First-principles data

At the r²SCAN level, a neutral vacant O site (Va_O) in alpha-Ga₄GeO₈ (Wyckoff 4i, x = 0.11, y = 0, z = 0.7, oxygen-rich growth) shows an unrelaxed formation energy E_f of 5.05 eV and a change in net magnetisation of 0.0 μB.